Computed values

We ran DFT (r2SCAN) on CuPt-ordered Ga2PAs (R3m) (remark: doubtful: it includes the strain energy of another functional's geometry) and found that its total energy with respect to the P$\bar{4}$m2-ordered phase is 1.407 meV per atom.
When HgCdTe2 (R3m) is calculated with DFT-PBE, the total energy with respect to the P$\bar{4}$m2-ordered phase is -0.792 meV per atom.